Calculated properties

LAK on r2SCAN geometries predicts that crystalline InGaZnO4 (R3m) at a substitutional La doping level of 3.1×10²¹/cm³ (Zn-site fraction 25%) (host crystal with unmixed Ga and Zn layers at its undoped r2SCAN lattice constants, regularly spaced neutral dopants, without spin-orbit effects) (remark: not checked against measurements) has an energy shift of the bottom of the conduction band on doping, with the cores of the host atoms lined up of 0.084 eV, a CBM spectral weight of 87 % and a La character at the bottom of the conduction band of 2.3 %.